Simulation summary

AM05 predicts that L12 CrPt3 [Pm-3m] has a wavenumber of the lowest-lying optical phonon at the Brillouin zone centre (negative if imaginary) of 126.7 cm^-1. PBEsol gives Cr3Si-type Ta3Pt a N(E) within ~0.2 eV of EF of 1.230 states/eV per atom, a polycrystalline shear modulus in the Voigt-Reuss-Hill approximation of 104.3 GPa, a Hill Young's modulus EH of 273.7 GPa, an elastic tensor component C11 of 464.3 GPa, an elastic tensor component C12 of 131.9 GPa and an elastic tensor component C44 of 75.64 GPa. PBEsol gives HfCo2In [Immm] a N(E) within ~0.4 eV of EF of 0.582 states/eV per atom, a spin polarization P close to the Fermi level of 26.23 %, a maximum zone-centre phonon frequency ω_max of the modelled cell of 222.0 cm^-1 and a highest spin moment of any atom of 0.607 μ_B. PET-OMat-S (machine-learned potential) predicts that CuCd2InSe4 [Cm] has a volume per atom of 28 Å³ per atom.